DFT results

* Cs2LiOCl in #123: DFT (r2SCAN) (remark: doubtful) reciprocal of the direction-averaged inverse hole effective mass 1.340 mₑ
* Hf3SnS8 in #3: WC (remark: doubtful: the gap is so narrow that the bands may be inverted) reciprocal of the direction-averaged inverse hole effective mass 0.347 mₑ
* CsNaTeBr4Cl2 in #5: HSE12 (remark: doubtful) reciprocal of the direction-averaged inverse hole effective mass 4.965 mₑ
* LiCd2GaS4 in #121: SCAN reciprocal of the direction-averaged inverse hole effective mass 0.514 mₑ
* NaLaTi2O6 in R3: DFT-PBEsol reciprocal of the direction-averaged inverse hole effective mass 2.485 mₑ, Voigt–Reuss–Hill shear modulus 37.13 GPa, Hill Young's modulus EH 103.1 GPa, C11 287.0 GPa, C12 134.9 GPa
* NaBaHgBi in #216: DFT-PBEsol (remark: doubtful) reciprocal of the direction-averaged inverse hole effective mass 0.190 mₑ
* Zr2S4Br3Cl in #1: DFT (LDA) reciprocal of the direction-averaged inverse hole effective mass 1.321 mₑ
* YAsO3 in #160: DFT (r2SCAN) (remark: doubtful) reciprocal of the direction-averaged inverse hole effective mass 2.903 mₑ
* Li3H2F in #71: DFT-PBEsol reciprocal of the direction-averaged inverse hole effective mass 0.857 mₑ, Voigt–Reuss–Hill shear modulus 44.45 GPa, Hill Young's modulus EH 100.9 GPa, Poisson's ratio from the Hill-averaged bulk and shear moduli 0.135, longitudinal sound speed in the polycrystalline material 8.550 km/s
* Ge5SSe3Te in #160: v2-sregTM (remark: doubtful: the gap is so narrow that the bands may be inverted) reciprocal of the direction-averaged inverse hole effective mass 0.399 mₑ
* Ga5SbAs4 in #82: MGGAC reciprocal of the direction-averaged inverse hole effective mass 0.188 mₑ
* K2ScTlI6 in #146: MVS reciprocal of the direction-averaged inverse hole effective mass 1.356 mₑ
* MgCdO2 in #122: DFT-PBEsol reciprocal of the direction-averaged inverse hole effective mass 0.820 mₑ, Voigt–Reuss–Hill shear modulus 30.34 GPa, Hill Young's modulus EH 83.56 GPa, C11 135.3 GPa, C12 105.1 GPa
* ZrNbO4F in P2221: TM reciprocal of the direction-averaged inverse hole effective mass 1.865 mₑ
* Li2SrSnTe2Se2 in Fmm2: DFT (r2SCAN) reciprocal of the direction-averaged inverse hole effective mass 0.620 mₑ, highest Gamma-point phonon wavenumber of the calculated cell 335.8 cm^-1, mixing enthalpy with respect to I-42m Li2SrSnSe4 and I-42m Li2SrSnTe4 16.73 meV per atom
* TiSi3C4 in #38: DFT-PBEsol (remark: doubtful) reciprocal of the direction-averaged inverse hole effective mass 1.314 mₑ
* LaBN2 in #166: DFT-PBEsol reciprocal of the direction-averaged inverse hole effective mass 0.797 mₑ, Voigt–Reuss–Hill shear modulus 26.70 GPa, Hill Young's modulus EH 73.96 GPa, C11 166.4 GPa, C12 69.29 GPa
* BaCdOPo in #186: r2SCAN+D3(BJ)-ATM reciprocal of the direction-averaged inverse hole effective mass 0.260 mₑ
* SnPbSi2O8 in #35: DFT (LDA) reciprocal of the direction-averaged inverse hole effective mass 1.636 mₑ
* HfPbGe2O8 in #12: r2SCAN-L reciprocal of the direction-averaged inverse hole effective mass 1.745 mₑ
* MgCu2GeSe3Te in #8: DFT (r2SCAN) reciprocal of the direction-averaged inverse hole effective mass 0.242 mₑ
* MgGa2Se4 in #111: r2SCAN-L reciprocal of the direction-averaged inverse hole effective mass 0.889 mₑ
* BaCu2SiSe2Te2 in #5: DFT-PBEsol (remark: doubtful) reciprocal of the direction-averaged inverse hole effective mass 1.852 mₑ
* Cd3SnSe4 in #121: r2SCAN+D3(BJ) reciprocal of the direction-averaged inverse hole effective mass 0.764 mₑ